DFT results

formula, space group, theory, bulk modulus K [GPa]
Ag₃CaSr, No. 63, r²SCAN, 40
ZrF₄·3H₂O, No. 2, r2SCAN+rVV10, 40